First-principles data

crystal; method; remark; energy of adsorption from the free atom (negative for stable adsorption) [eV]
isolated Mo adatom on Cu(100) under 3% biaxial tensile strain; RPBE; the same calculation in r2SCAN+rVV10 missed its lab check on metal adatoms; -2.229